DFT results

We ran r²SCAN on an O atom (bonded to 1 In and 2 Ga; 3.24 Å from the defect) at interstitial H (charge +1; as a hydroxyl; nearest metals Ga at 2.4 Å, Zn at 2.6 Å, Ga at 2.6 Å, In at 2.7 Å and In at 2.7 Å) in amorphous phase of InGaZnO4 (270 K/ps quench) (remark: such values missed their lab check; a learned potential made the glass) and found that its quadrupole coupling C_Q of ¹⁷O is 4.74 MHz and its field-gradient asymmetry η is 0.52.